Computed values

When C_i^× in 15R-SiC (supercell size: 40 atoms) is calculated with PBE+D3(BJ) (remark: doubtful: the moment doesn't fit the electron count, so bands are partly filled on this k-mesh), the total magnetization of the cell is 0.972 Bohr magnetons and the maximum site-projected spin moment is 0.233 Bohr magnetons.
We ran PBEsol+D3(BJ) on GaAlNAs (space group P3m1, #156) (remark: doubtful: it includes the strain energy of another functional's geometry) and found that its E_form is -0.39 eV atom⁻¹.
We ran GGA-PBEsol on LaB2C2 (space group P4/mbm) and found that its density of states N(E) averaged over approximately EF ± 0.4 eV is 0.191 states/eV per atom.
We ran r²SCAN on ordered HgTe0.5Se0.5 (space group P-4m2, #115) and found that its mixing enthalpy with respect to F-43m HgTe and F-43m HgSe is 11.12 meV per atom.